Simulation summary

Calculations on a Si vacancy with added H near the interface of nitrided SiO2 on 4H-SiC(11-20) (distance 2.2 Å from interface 1 into 4H-SiC) with HISS (remark: one site in one model; the passivant doesn't stay bonded at the defect; the defect moves or rebonds away from this site; includes a wider rearrangement of the stack; its depth differs with its charge; a broken-symmetry spin state; the same calculation in HSE06 missed its lab check) yield a transition level above valence band of 4H-SiC (+2/0) of 0.98 eV.